First-principles data

1. Ba[BO(OH)<sub>2</sub>]<sub>2</sub> in C2/m, monoclinic: DFT-r2SCAN net moment 0.00 μB per atom
2. CsGaS2-mC16 in C2/c: r2SCAN+rVV10 net moment 0.00 μB per atom